DFT results

| formula | space group | functional | result |
|---|---|---|---|
| In2CuSbSe2 | I-4m2 | MACE-MPA-0 (machine-learned potential) | elastic tensor component C44 25.70 GPa; Poisson's ratio νH in the Hill approximation 0.330; isotropic aggregate VP 3.562 km/s; polycrystalline transverse sound velocity 1.793 km/s; Debye temperature derived from elastic moduli 195.1 K |
| niobium tin bismuth antimonide (Nb4Sn4BiSb3) | I4mm | PET-OMat-S (machine-learned potential) | elastic tensor component C44 67.00 GPa; Poisson's ratio νH in the Hill approximation 0.247; isotropic aggregate VP 4.588 km/s; polycrystalline transverse sound velocity 2.658 km/s; Debye temperature derived from elastic moduli 310.7 K |
| Ta-Nb-W-Ru compound TaNbWRu3 | P4mm | PET-MAD-S 1.6 (machine-learned potential) | elastic tensor component C44 30.66 GPa; Poisson's ratio νH in the Hill approximation 0.403; isotropic aggregate VP 4.470 km/s; polycrystalline transverse sound velocity 1.800 km/s; Debye temperature derived from elastic moduli 243.5 K |
| Ta2Mo2S5Te3 | P3m1 | rVV10 | elastic tensor component C44 10.30 GPa; max. atomic spin moment ms 0.218 μ_B; Poisson's ratio νH in the Hill approximation 0.274 |
| Ta-Pd compound Ta5Pd2 | I4/mmm | EAM (force field) | elastic tensor component C44 82.21 GPa; Poisson's ratio νH in the Hill approximation 0.357 |
| Mo-Pt-Al compound Mo3Pt12Al | P4/mmm | PET-OMat-S (machine-learned potential) | elastic tensor component C44 103.4 GPa; Poisson's ratio νH in the Hill approximation 0.333; isotropic aggregate VP 4.464 km/s; polycrystalline transverse sound velocity 2.232 km/s; Debye temperature derived from elastic moduli 299.2 K |
| Co-Pt-Cu compound CoPt4Cu3 | P3m1 | EAM (force field) | elastic tensor component C44 45.59 GPa; Poisson's ratio νH in the Hill approximation 0.375; isotropic aggregate VP 3.930 km/s; polycrystalline transverse sound velocity 1.759 km/s; Debye temperature derived from elastic moduli 251.4 K |
| Ag-Ni-Cu-Al compound AgNi3Cu3Al | R3m | EAM (force field) | elastic tensor component C44 24.98 GPa; Poisson's ratio νH in the Hill approximation 0.408; isotropic aggregate VP 4.524 km/s; polycrystalline transverse sound velocity 1.780 km/s; Debye temperature derived from elastic moduli 254.5 K |